HSE06+D3 run on C14H10N4O4 [P-1, #2], at 2 GPa finished: longest H–neighbour distance in the first coordination sphere = 1.080 Å, relative volume variation = -11.42 %
HSE06+D3 run on C16H12N8Se2 [P-1, #2] finished: longest H–neighbour distance in the first coordination sphere = 1.085 Å
r²SCAN+D3(BJ) run on C8H7BrO2Ru [P-1, #2], at 6 GPa finished: longest H–neighbour distance in the first coordination sphere = 1.087 Å, relative volume variation = -21.96 %
HSE06+D3 run on C8H8ClNO6 [P-1, #2], at 6 GPa finished: longest H–neighbour distance in the first coordination sphere = 1.082 Å, relative volume variation = -19.05 %
r²SCAN+D3(BJ) run on C12H12S4 [P2_1/c, #14], at 2 GPa finished: longest H–neighbour distance in the first coordination sphere = 1.094 Å, relative volume variation = -9.526 %
r²SCAN+D3(BJ) run on C9H5N [P-1, #2], -0.75% biaxial strain in the (001) plane finished: longest H–neighbour distance in the first coordination sphere = 1.085 Å, (001) out-of-plane strain = 0.546 %
r²SCAN+D3(BJ) run on C9H7As3 [P-1, #2] finished: longest H–neighbour distance in the first coordination sphere = 1.089 Å
HSE06+D3 run on C18H12N4 [P-1, #2], +3% biaxial strain in the (001) plane finished: longest H–neighbour distance in the first coordination sphere = 1.094 Å
HSE06+D3 run on C20H17ClN2O4 [P1] finished: longest H–neighbour distance in the first coordination sphere = 1.091 Å
HSE06+D3 run on C20H8N2S4 [P2_1/c, #14], at 2 GPa finished: longest H–neighbour distance in the first coordination sphere = 1.080 Å, relative volume variation = -11.05 %
r²SCAN+D3(BJ) run on C5H5BrClN [Pca2_1, #29], at 1 GPa finished: longest H–neighbour distance in the first coordination sphere = 1.082 Å, relative volume variation = -5.892 %
HSE06+D3 run on C6H6Se4 [P2_1, #4], at 0.5 GPa finished: longest H–neighbour distance in the first coordination sphere = 1.097 Å, relative volume variation = -5.242 %
r²SCAN+D3(BJ) run on C2H6Br5SeTa [Cmc2_1, #36] finished: longest H–neighbour distance in the first coordination sphere = 1.088 Å
HSE06+D3 run on C18H4F4N4S4 [P-1, #2], at 1.5 GPa finished: longest H–neighbour distance in the first coordination sphere = 1.082 Å, relative volume variation = -9.359 %
rVV10 run on C34H26 [P-1, #2], at 1 GPa finished: longest H–neighbour distance in the first coordination sphere = 1.093 Å, relative volume variation = -6.345 %
rVV10 run on C24H16 [P2_1, #4], at 8 GPa finished: longest H–neighbour distance in the first coordination sphere = 1.088 Å, relative volume variation = -20.90 %
r²SCAN+D3(BJ) run on C10H12N2O8S2 [P-1, #2], at 0.5 GPa finished: longest H–neighbour distance in the first coordination sphere = 1.080 Å, relative volume variation = -2.672 %
HSE06+D3 run on C10H10Cl2CdN6O2 [P-1, #2], +1.2% biaxial strain in the (001) plane finished: longest H–neighbour distance in the first coordination sphere = 1.084 Å
r²SCAN+D3(BJ) run on C34H30N4S2 [P-1, #2], at 4 GPa finished: longest H–neighbour distance in the first coordination sphere = 1.093 Å, relative volume variation = -17.30 %
HSE06+D3 run on C5H11NO5 [Cc, #9], at 6 GPa finished: longest H–neighbour distance in the first coordination sphere = 1.086 Å, relative volume variation = -15.51 %
r²SCAN+D3(BJ) run on C12H10CuN12 [P-1, #2], +0.75% biaxial strain in the (001) plane finished: longest H–neighbour distance in the first coordination sphere = 1.083 Å, (001) out-of-plane strain = -0.700 %
HSE06 run on H4Hg2N2BrCl [Pmm2], +1.2% biaxial strain in the (001) plane finished: longest H–neighbour distance in the first coordination sphere = 1.023 Å, (001) out-of-plane strain = -1.349 %
HSE06+D3 run on C20H16Br2 [P-1, #2], at 1.5 GPa finished: longest H–neighbour distance in the first coordination sphere = 1.084 Å, relative volume variation = -10.10 %